Computed values

Formula & Space group & System & Theory & Remark & Result \\
\hline
Ca6InGaO2 & Fm-3m & - & HSE12s & - & volume per atom 22.6 Å³/atom \\
rhombohedral Al2 In3 P1 Sb4 & R3m & - & r2SCAN+SOC & - & volume per atom 30.8 Å³/atom \\
orthorhombic Au1 Ca2 Pt1 & Amm2 & - & PET-OMat-S (machine-learned potential) & without LO-TO splitting & highest-frequency Γ mode without LO–TO splitting 203 cm^-1 \\
rhombohedral Al1 C1 Zr6 & R-3 & same cell size and shape as Zr$_{6}$AlO & HSE06 & - & average DOS within approximately ±0.2 eV of the Fermi level 0.734 states/eV per atom \\